Computed values

| compound | space group | system | theory | remark | effective mass of electrons [m₀] |
|---|---|---|---|---|---|
| CdZrSi2O7 | #5 | -1.5% uniaxial strain along [100] | HSE | - | 0.55 |
| W4SeTe7 | #6 | - | r²SCAN+rVV10 | - | 0.62 |
| C9H5N | P-1 | -0.75% biaxial strain in the (001) plane | HLE16 | doubtful | 3.87 |
| RbSc2TlSe4 | P-6m2 | - | rSCAN | - | 0.84 |
| KCN | R3m | at 20 GPa | TM | - | 0.63 |
| C14H18Br2N2Pd | P-1 | at 6 GPa | rVV10 | - | 2.87 |
| SrIn2O4 | #40 | - | GGA-PBEsol | - | 0.30 |
| YAgSSe | #4 | at 2 GPa | LAK | - | 0.63 |